Crystal & Symmetry & Case & Theory & E_vac − EF [eV] \\
\hline
Ni2Ta3Si (111) surface & #227 & outermost layer 3 Ni, subsurface 3 Ta & DFT (r2SCAN) & 4.59 \\
VYOSe2 (001) surface & #12 & outermost layer half a layer of V, subsurface Se & DFT (r2SCAN) & 5.36 \\
GeSi3 (100) surface & #115 & outermost layer half a layer of Si, subsurface GeSi & DFT (r2SCAN) & 5.20 \\
MgB7 (011) surface & #74 & outermost layer 2 B, subsurface MgB2 & DFT (r2SCAN) & 5.04 \\
Eu2SiN3 (010) surface & #64 & outermost layer Eu, subsurface N & DFT (r2SCAN) & 1.81 \\
SnNi2Tm2 (110) surface & #127 & outermost layer half a layer of Sn, subsurface Tm & DFT (r2SCAN) & 4.02 \\
Ga2Au2HfSc (0001) surface & #187 & outermost layer half a layer of Sc, subsurface Au & DFT (r2SCAN) & 2.66 \\
TiLuSi (100) surface & #129 & outermost layer TiLuSi, subsurface TiLuSi & DFT (r2SCAN) & 3.66 \\
Y5Mg4Al & P4/mmm & (001) surface, ending in Y over Al & DFT (r2SCAN) & 3.32 \\
LuCu2 & Imma & (011) surface, ending in LuCu over Cu & DFT (r2SCAN) & 3.26 \\
InHfAu2 (100) surface & #225 & outermost layer half a layer of Au, subsurface HfIn & DFT (r2SCAN) & 4.53 \\
Ba2Sc2Bi2S & I4/mmm & (101) surface, ending in half a plane of ScS over Ba & r2SCAN+rVV10 & 2.38 \\
Ru2Y2Si2C (001) surface & #12 & outermost layer Si, subsurface Ru & DFT (r2SCAN) & 4.74 \\
InBa4P4 (110) surface & #137 & outermost layer 2 Ba, subsurface 2 P & r2SCAN+rVV10 & 3.45 \\
Sr2YRhO6 & P21/c & (001) surface, ending in O over 2 Sr & DFT (r2SCAN) & 3.47 \\
inverse Heusler CoFe2Si (111) surface & #216 & outermost layer half a layer of Fe, subsurface Fe and Co & DFT (r2SCAN) & 3.88 \\
beta-Al9Mn3Si (10-10) surface & - & outermost layer 2 Al, subsurface 2 Al and Mn & DFT (r2SCAN) & 4.48 \\
Y2Cu3Ga4Al & P-4m2 & (100) surface, ending in YCu2Ga2 over YCuGa2Al & DFT (r2SCAN) & 4.14 \\
Ba7TeSe5 & Cmcm & (010) surface, ending in half a plane of Ba over 2 Ba and 2 Se & r2SCAN+rVV10 & 3.04 \\
BiHgN & P-1 & (010) surface, ending in half a plane of N over Bi2Hg & r2SCAN+rVV10 & 3.70 \\
Pd2CaGe2 (001) surface & #139 & outermost layer Ge, subsurface 2 Pd & DFT (r2SCAN) & 4.47 \\
BaNiSn3 & I4mm & (100) surface, ending in BaNiSn3 over BaNiSn3 & DFT (r2SCAN) & 3.61 \\
YFe6Ga6 & Immm & (101) surface, ending in half a plane of Ga over YFe2Ga2 & DFT (r2SCAN) & 3.97 \\
Sr5Al9 & R-3m & (10-11) surface, ending in Sr over Al & DFT (r2SCAN) & 2.89 \\
Mg3Mo2Al18 & Fd-3m & (100) surface, ending in Mg (out of MgAl4) over 4 Al & DFT (r2SCAN) & 4.19 \\
InRhHfMg (101) surface & #99 & outermost layer Mg, subsurface Rh & DFT (r2SCAN) & 3.71 \\
Ti4CO5 (001) surface & #12 & outermost layer O, subsurface O and Ti & r2SCAN+U & 5.64 \\
TaH2 (110) surface & #225 & outermost layer half a layer of TaH2, subsurface TaH2 & DFT (r2SCAN) & 3.97 \\
CuLuSi (10-12) surface & #194 & outermost layer CuSi, subsurface 2 Lu & DFT (r2SCAN) & 3.39 \\
BaPt5 & P6/mmm & (0001) surface, ending in 3 Pt over BaPt2 & DFT (r2SCAN) & 5.56 \\
Pt2CaSi2 (001) surface & #129 & outermost layer half a layer of Ca, subsurface Si & DFT (r2SCAN) & 2.08 \\
InPt5P (100) surface & #123 & outermost layer half a layer of Pt2In, subsurface Pt3P & DFT (r2SCAN) & 4.71 \\